Calculated properties

According to r²SCAN, NiRhCu2 (C2/m) has an average volume of nickel atoms by Bader partitioning of 10.9 Å3, an average volume of rhodium atoms by Bader partitioning of 14.8 Å3 and an average volume of copper atoms by Bader partitioning of 10.9 Å3.